Computed values

the gas-phase dissociative electron attachment e⁻ + GaMeI2 → GaI2 + CH3⁻ by B2GP-PLYP-D3(BJ)//ωB97X-D3(BJ) (remark: not checked against measurements) -> thermodynamic threshold energy at 0 K 2.96 eV
wurtzite ZnO with Na on 4.17% of the cation sites and Y on 4.17% of the cation sites, stress-free, one quasi-random Zn44Na2Y2O48 cell by r2SCAN+rVV10 -> (Z*_11 + Z*_22)/2 of O, mean, with axis 3 along c -2.08 e, mean Born effective charge of oxygen parallel to the c axis -2.13 e